Simulation summary

HSE06 on r²SCAN geometries predicts that a struck N lattice atom in boron nitride (hexagonal BN structure, atom with 3 B neighbours, 192 atoms at 0 K, lattice from r2SCAN+rVV10, recoil direction [0 -1 1 0.32] (63° from a bond), passing 1.2 Å from the B atom 2.6 Å along the path, one run with a 24.8 eV recoil) (remark: not checked against measurements) has an E_stored (relaxed defect configuration) of 11.26 eV.